Calculated properties

When RaAl₂Se₄ in I422 is calculated with r²SCAN+rVV10, the total magnetic moment per atom is 0.00 μB/atom.
We ran DFT-PBE on half-Heusler DyNiSb (remark: 4f moments left out) and found that its total magnetic moment per atom is 0.00 μB/atom.
We ran DFT-r2SCAN on ScTiCu₂ in Fm3̄m and found that its total magnetic moment per atom is 0.00 μB/atom.
We ran DFT-r2SCAN on Y₂Au₂Zn in Immm and found that its total magnetic moment per atom is 0.00 μB/atom.